Computed values

Formula	Case	Functional	Remark	Result
TiO2 with a rutile-type crystal structure	(110) film strained 25% of the way to the lattice of IrO2, space group Cmm2	PBEsol	not checked against measurements	ω_min of the optical phonons at Γ (24-atom cell, nonanalytic term excluded) 37 cm-1; highest optical phonon frequency at q = 0 (24-atom cell, no non-analytical correction) 800 cm-1
perovskite-phase CaTiO3	(111) film clamped to the lattice of SrRuO3, space group Pc	PBEsol	not checked against measurements	ω_min of the optical phonons at Γ (20-atom cell, nonanalytic term excluded) 75 cm-1; highest optical phonon frequency at q = 0 (20-atom cell, no non-analytical correction) 776 cm-1
Zr-substituted Ruddlesden-Popper Sr3Ti2O7 (1 Zr on Ti sites per 2 f.u.)	stress-free, space group C2	PBEsol	not checked against measurements; its symmetry isn't settled; a negative frequency is imaginary	ω_min of the optical phonons at Γ (24-atom cell, nonanalytic term excluded) -3 cm-1; highest optical phonon frequency at q = 0 (24-atom cell, no non-analytical correction) 816 cm-1
perovskite-phase LaAlO3	(111) film at 0% biaxial strain, space group C2/c	PBEsol	not checked against measurements	ω_min of the optical phonons at Γ (20-atom cell, nonanalytic term excluded) 39 cm-1; highest optical phonon frequency at q = 0 (20-atom cell, no non-analytical correction) 752 cm-1
anatase TiO2 with 1 La for Ti and 1 F for O in 8 formula units	lowest arrangement found, stress-free, space group P1	PBEsol	not checked against measurements; functionals give different space groups	ω_min of the optical phonons at Γ (24-atom cell, nonanalytic term excluded) 49 cm-1; highest optical phonon frequency at q = 0 (24-atom cell, no non-analytical correction) 810 cm-1
perovskite SrTiO3 with 2 La for Sr and 2 Sc for Ti in 8 formula units	one quasi-random cell, stress-free, space group Cc	PBEsol	not checked against measurements; its symmetry isn't settled	ω_min of the optical phonons at Γ (40-atom cell, nonanalytic term excluded) 14 cm-1; highest optical phonon frequency at q = 0 (40-atom cell, no non-analytical correction) 790 cm-1
anatase TiO2 with 2 In for Ti and 2 F for O in 8 formula units	lowest arrangement found, stress-free, space group P-421m	PBEsol	not checked against measurements	ω_min of the optical phonons at Γ (24-atom cell, nonanalytic term excluded) 59 cm-1; highest optical phonon frequency at q = 0 (24-atom cell, no non-analytical correction) 820 cm-1
Ruddlesden-Popper Ba4Sn3O10	stress-free, space group I4/mmm	PBEsol	not checked against measurements	ω_min of the optical phonons at Γ (34-atom cell, nonanalytic term excluded) 39 cm-1; highest optical phonon frequency at q = 0 (34-atom cell, no non-analytical correction) 729 cm-1
perovskite SrHfO3 supercell of 8 formula units with 1 Hf replaced by Sc and another 1 by Ta	lowest arrangement found, stress-free, space group P-1	PBEsol	not checked against measurements	ω_min of the optical phonons at Γ (40-atom cell, nonanalytic term excluded) 67 cm-1; highest optical phonon frequency at q = 0 (40-atom cell, no non-analytical correction) 816 cm-1
lutetium- and fluorine-doped TiO2 anatase (1 Lu in place of titanium and 1 F in place of oxygen in 8 formula units)	lowest arrangement found, stress-free, space group Cmm2	PBEsol	not checked against measurements	ω_min of the optical phonons at Γ (24-atom cell, nonanalytic term excluded) 50 cm-1; highest optical phonon frequency at q = 0 (24-atom cell, no non-analytical correction) 815 cm-1
8-formula-unit SrHfO3 perovskite supercell with 2 Ca substituted for Sr	one quasi-random cell, stress-free, space group P21/m	PBEsol	not checked against measurements	ω_min of the optical phonons at Γ (40-atom cell, nonanalytic term excluded) 67 cm-1; highest optical phonon frequency at q = 0 (40-atom cell, no non-analytical correction) 804 cm-1
Ruddlesden-Popper phase Ba2HfO4	(001) film at 0% biaxial strain, space group I4/mmm	PBEsol	not checked against measurements	ω_min of the optical phonons at Γ (28-atom cell, nonanalytic term excluded) 38 cm-1; highest optical phonon frequency at q = 0 (28-atom cell, no non-analytical correction) 801 cm-1
oxygen-deficient Mg-doped rutile TiO2 (1 Ti-site Mg and 1 O vacancy in 8 f.u.)	lowest arrangement found, (110) film at 0% biaxial strain, space group Cm	PBEsol	not checked against measurements; for one orientation of the dopants	ω_min of the optical phonons at Γ (23-atom cell, nonanalytic term excluded) 32 cm-1; highest optical phonon frequency at q = 0 (23-atom cell, no non-analytical correction) 846 cm-1
rutile TiO2 with 1 Y for Ti and 1 V for Ti in 8 formula units	lowest arrangement found, stress-free, space group Cm	PBEsol	not checked against measurements; functionals give different forms of the rutile cell	ω_min of the optical phonons at Γ (24-atom cell, nonanalytic term excluded) 52 cm-1; highest optical phonon frequency at q = 0 (24-atom cell, no non-analytical correction) 853 cm-1
Zr-substituted rutile TiO2 (6 Zr_Ti per 8-f.u. cell)	one quasi-random cell, stress-free, space group Cm	PBEsol	not checked against measurements	ω_min of the optical phonons at Γ (24-atom cell, nonanalytic term excluded) 62 cm-1; highest optical phonon frequency at q = 0 (24-atom cell, no non-analytical correction) 779 cm-1
rutile TiO2 with 4 Si for Ti in 8 formula units	one quasi-random cell, stress-free, space group Cm	PBEsol	not checked against measurements	ω_min of the optical phonons at Γ (24-atom cell, nonanalytic term excluded) 96 cm-1; highest optical phonon frequency at q = 0 (24-atom cell, no non-analytical correction) 867 cm-1
Ga-doped anatase TiO2 with 2 Ga substituting for Ti and 1 oxygen vacancy per 16 formula units	lowest arrangement found, stress-free, space group P2/m	PBEsol	not checked against measurements	ω_min of the optical phonons at Γ (47-atom cell, nonanalytic term excluded) 46 cm-1; highest optical phonon frequency at q = 0 (47-atom cell, no non-analytical correction) 940 cm-1
perovskite SrTiO3 supercell of 4 formula units with 1 O replaced by N and another 1 by F	lowest arrangement found, stress-free, space group P1	PBEsol	not checked against measurements; functionals give different space groups	ω_min of the optical phonons at Γ (20-atom cell, nonanalytic term excluded) 32 cm-1; highest optical phonon frequency at q = 0 (20-atom cell, no non-analytical correction) 926 cm-1
rutile TiO2 with 2 Ga for Ti and 1 O vacancy in 12 formula units	lowest arrangement found, stress-free, space group Pmm2	PBEsol	not checked against measurements; its symmetry isn't settled	ω_min of the optical phonons at Γ (35-atom cell, nonanalytic term excluded) 13 cm-1; highest optical phonon frequency at q = 0 (35-atom cell, no non-analytical correction) 810 cm-1
anatase-type TiO2	(001) film at -1% biaxial strain, space group I41/amd	PBEsol	not checked against measurements	ω_min of the optical phonons at Γ (24-atom cell, nonanalytic term excluded) 67 cm-1; highest optical phonon frequency at q = 0 (24-atom cell, no non-analytical correction) 824 cm-1
Ruddlesden-Popper Ca3Ti2O7	(001) film at +2% biaxial strain, space group Cmc21	PBEsol	not checked against measurements	ω_min of the optical phonons at Γ (24-atom cell, nonanalytic term excluded) 106 cm-1; highest optical phonon frequency at q = 0 (24-atom cell, no non-analytical correction) 765 cm-1
anatase TiO2 with 4 Ce for Ti in 8 formula units	one quasi-random cell, stress-free, space group P21	PBEsol	not checked against measurements; the anatase cell is probably only metastable; the anatase cell is partly reconstructed	ω_min of the optical phonons at Γ (24-atom cell, nonanalytic term excluded) 39 cm-1; highest optical phonon frequency at q = 0 (24-atom cell, no non-analytical correction) 825 cm-1
anatase TiO2 with 2 Ga for Ti and 2 Ta for Ti in 8 formula units	lowest arrangement found, stress-free, space group C2/m	PBEsol	not checked against measurements	ω_min of the optical phonons at Γ (24-atom cell, nonanalytic term excluded) 56 cm-1; highest optical phonon frequency at q = 0 (24-atom cell, no non-analytical correction) 848 cm-1
rutile (001) TiO2/GeO2 SL	3 and 3 cation planes in turn, stress-free, space group Amm2	PBEsol	not checked against measurements	ω_min of the optical phonons at Γ (36-atom cell, nonanalytic term excluded) 70 cm-1; highest optical phonon frequency at q = 0 (36-atom cell, no non-analytical correction) 808 cm-1